Within detailed balance with unit sticking on RPBE//rev-vdW-DF2, MoO2(acac)2 adsorbed on Mo(111) (acac: acetylacetonate) (remark: the same calculation in rev-vdW-DF2 missed its lab check on binding energies; some starts fell apart, so it may be short-lived) is found to have a log10 of the desorption rate constant in s⁻¹ (200 °C) of -15.1, a log10 of the desorption rate constant in s⁻¹ (300 °C) of -8.5 and a log10 of the desorption rate constant in s⁻¹ (400 °C) of -3.9.

An ordered monolayer of the phosphonic acid C4H11O3P (R-PO(OH)2 → RPO3H* + ½ H2, R = butyl) on bare CoSi2(111), ending in a Si-Co-Si trilayer (Γ = 3.28 molecules nm⁻², 2/cell) was studied in r2SCAN+rVV10 on rev-vdW-DF2 geometries (remark: this kind of calculation missed its lab check; such changes were mostly too negative; a proton has passed between the heads, so the equation gives their average form; includes a rearrangement of the surface), where its change in work function on coating equals -2.74 eV.

Within rev-vdW-DF2, Si2Cl6 adsorbed on Si-terminated tetragonal MoSi2(112) precovered with 2.4 (CH3)3CN per nm² (supercell area of 1.65 nm²) (remark: this method missed its lab check on clean surfaces; the clean surface's cell may differ in width) is found to have a change in adsorption energy from the clean surface (positive if weaker) of 0.06 eV.

Within HSE06 at r2SCAN's lattice, an O–O defect pair (O_N–O_N) in 2H-aluminum nitride (C1 geometry, q = 0) is found to have a mean distance from O to 3 Al neighbours (for the defect's O with the shorter distance to its nearest Al) of 1.811 Å and a mean distance from O to 3 Al neighbours (for the defect's O with the longer distance to its nearest Al) of 1.853 Å.

Within ωB97M-V//ωB97X-D3(BJ), the formation of RhH(CH2CHCH2)(GeH3)(CO) from Rh(CH2CHCH2)(CO) and GeH4 by gas-phase oxidative addition (remark: this method missed its lab check on transition metals' reaction enthalpies; the bond is only partly broken in the product) is found to have a reaction enthalpy at 298 K of -122.0 kJ/mol, a Gibbs energy of reaction at 100 °C and 1 bar of -67.3 kJ/mol, a Gibbs energy of reaction at 200 °C and 1 bar of -52.3 kJ/mol, a Gibbs energy of reaction at 300 °C and 1 bar of -37.4 kJ/mol and a Gibbs energy of reaction at 400 °C and 1 bar of -22.6 kJ/mol.

thermal ALD of TiN on N/Ti-terminated TiN(100) from TiF4, then N2H4 (doses: 10 Pa for 2 s then 100 Pa for 10 s, with 5 s purges) was studied in a mean-field microkinetic model on r2SCAN+rVV10//rev-vdW-DF2 (worse than guessing on published processes) (remark: this model missed its lab check; the model lacks some of a nitride's states, so a lack of growth may be false; no growth of TiN; that may be false, as this functional puts deposition too far uphill), where its net N growth per cycle (400 °C) equals 0.00 atoms/nm² and its net Ti growth per cycle (400 °C) equals 0.00 atoms/nm².

Within r2SCAN+rVV10, SiMe3(NHSiMe3) adsorbed on hydroxylated bixbyite In2O3(111), with 3.4 bridging OH per nm² (adsorbed as the whole molecule, 0.56 per square nanometre) (remark: not checked against measurements) is found to have an adsorption energy (negative if bound) of -1.02 eV.

Within HSE, a P–vacancy defect pair (P_Si–V_Si) in 4H-silicon carbide in P6_3mc (hexagonal and quasi-cubic Si sites, net spin 3 μB at charge 0 and 2 μB at charge -1, metastable configuration at charge -1) (remark: the spin is unsure; from an extrapolated curve; such barriers missed their lab check, and real ones can be far lower) is found to have a classical capture barrier from the configuration-coordinate curves (electron capture at charge 0) of 1.29 eV.

Li on Si's site in Ni3Si in Pm-3m was studied in optB86b-vdW on r2SCAN geometries (remark: not checked against measurements), where its solution energy (against bulk Li and bulk Si) equals 1.95 eV.

Within r2SCAN ΔSCF, a W atom (bonded to 1 H at 1.81 Å and 8 W at 2.64 to 3.33 Å; bonded to the added H; in the electrode's outer plane that the polarization points away from) at interstitial H (1.5 Å into the orthorhombic Hf0.5Zr0.5O2 from the electrode's outer plane that the polarization points away from) in a stack of orthorhombic Hf0.5Zr0.5O2 between W(001) electrodes (remark: atoms' shifts narrowly missed their lab check; one small model of the interface) is found to have a core-level W 4f binding-energy shift (relative to the same atom without the defect) of 0.02 eV.

An O atom (bonded to 2 In, 1 Ga and 1 Zn; 3.24 Å from the defect) at an O vacancy (charge 0; the missing O was bonded to 1 In, 1 Ga and 1 Zn; nearest metals Zn at 2.1 Å, In at 2.3 Å, Ga at 2.5 Å, Ga at 2.6 Å and Zn at 3.2 Å) in amorphous multicomponent oxide with In, Ga and Zn cations in a mole ratio of 3:2:1 was studied in HSE06 on r2SCAN geometries (remark: such values missed their lab check; a learned potential made the glass), where its quadrupole coupling C_Q of ¹⁷O equals 2.84 MHz.

the formation of neutral [Ca(C2H6O7P2)(H2O)5] and H⁺ from the [Ca(C2H7O7P2)(H2O)5]⁺ cation in water (ligand, in any protonation state: 1-hydroxyethane-1,1-diphosphonate) was studied in ωB97M-V/SMD//B3LYP-D4 with 12 explicit outer waters (remark: this method missed its lab check; the method's mean absolute error on like measurements is 1.6 log units), where its pKa at 25 °C equals 1.2 and its standard Gibbs energy of reaction at 25 °C equals 7.0 kJ/mol.

Within r²SCAN, a Zn–F defect pair (Zn_Ga–F_i) in wurtzite gallium(III) nitride (lowest-energy configuration for each charge state) (remark: not checked against measurements) is found to have a transition level above valence band (0/-1) of 0.61 eV, a pressure coefficient of the transition level's height above the valence band (0/-1) of -1 meV/GPa and a pressure coefficient of the transition level's depth below the conduction band (0/-1) of 36 meV/GPa.

Within PBEsol ΔSCF on r2SCAN+rVV10 geometries, an F atom (bonded to Si; F-Si 1.63 Å) of intact adsorbed SiF4 on clean (-111) face of HfO2 in the monoclinic phase (0.76 nm⁻² coverage) (remark: not checked against measurements; at best metastable, as a reacted form is lower) is found to have a core-level F 1s binding-energy shift (relative to F bonded to Si in gaseous SiF4) of -3.85 eV.

O2 as a molecular interstitial in an amorphous oxide with cation composition Ga:Zn = 1:5 (averaged over sites lining the voids) was studied in HSE06 (relaxed in HSE06) (remark: a learned potential made the glass; not checked against measurements; it may sooner change its charge at most sites; a lower hop is often missed; one hop doesn't show how mobile it is), where its lowest single-hop barrier (charge 0, O2 moves to another place) equals 1.71 eV.

Cr at a substitutional site (Cr_Re) in rhenium in P6_3/mmc was studied in RPBE on r2SCAN geometries (remark: not checked against measurements), where its solution energy (against bulk Cr) equals 0.62 eV.